Calculated properties

- InAs/AlxGa1−xSb (x = 0.5625) heterojunction on InAs(001): HSE06+SOC conduction-band offset (Al0.5625Ga0.4375Sb minus InAs) 1.32 eV, valence-band offset (InAs minus Al0.5625Ga0.4375Sb) -0.395 eV, computed bandgap of InAs 0.300 eV, computed bandgap of Al0.5625Ga0.4375Sb 1.22 eV
- Sc3AlO6 [R-3]: r2SCAN compression modulus 194 GPa
- HfS2/PdS2 bilayer: HSE06 with r2SCAN's spin-orbit shift computed bandgap of PdS2 2.21 eV, computed bandgap of HfS2 2.01 eV
- TiN(001) in contact with β-YF3-structured YF3(111): r2SCAN+rVV10 (remark: this method failed a lab check: a work of adhesion's change between two substrates) interface separation energy 0.920 J/m², work of adhesion (capped at twice the metal surface energy) 0.917 J/m², equilibrium wetting angle θ_eq 119 deg
- rhombohedral Bi(01-12) on antifluorite Rh2P(111), lattice match 3: r2SCAN+rVV10 work of separation per unit area 1.68 J/m², minimum distance across the interface d_min 2.75 Å, contact potential difference Φ(Bi) − Φ(Rh2P) -0.620 eV
- face-centered cubic Th(111) on hexagonal Ti2AlC(0001): r2SCAN+rVV10 work of separation per unit area 3.10 J/m², minimum distance across the interface d_min 2.94 Å, contact potential difference Φ(Th) − Φ(Ti2AlC) -1.23 eV
- orthorhombic Cu3Sn(100)/tetragonal MgF2(101) interface: r2SCAN+rVV10 with HSE06 band edges (remark: this method failed a lab check: a barrier's change between two metals on one substrate) Schottky barrier height for electrons 3.21 eV, Schottky barrier height for holes 6.42 eV
- monoclinic NbSb2(10-1) on D8m W5Si3(110): r2SCAN+rVV10 work of separation per unit area 2.09 J/m², minimum distance across the interface d_min 2.56 Å, contact potential difference Φ(NbSb2) − Φ(W5Si3) 0.159 eV